Calculated properties

HSE06 hybrid DFT gives Ta2SnO6 (C2/c, #15) a theoretical smallest direct gap of 3.09 eV.
HSE06 hybrid DFT predicts that TeS (P3_221, #154) has a theoretical smallest direct gap of 1.54 eV.
HSE06 hybrid DFT predicts that matlockite-type SrBrF has a theoretical smallest direct gap of 6.47 eV.
HSE06 hybrid DFT predicts that In2Pb2IBr5 (P1, #1) has a theoretical smallest direct gap of 3.05 eV.
HSE06 hybrid DFT predicts that ScTlSe2 (P6_3/mmc, #194) has a theoretical smallest direct gap of 2.25 eV.
HSE06+D3 gives BaSeO3 (P2_1/m, #11) a theoretical smallest direct gap of 5.28 eV, a mass density of 5.21 g/cm3 and a formation energy with respect to competing phases of -136 meV per atom.
HSE06+D3 predicts that NbO2I (P2_1/m, #11) has a theoretical smallest direct gap of 2.03 eV, a mass density of 5.64 g/cm3 and a formation energy with respect to competing phases of -32 meV per atom.
r2SCAN+rVV10 predicts that InZn2AgTe4 (Pmn2_1, #31) has a theoretical smallest direct gap of 1.13 eV.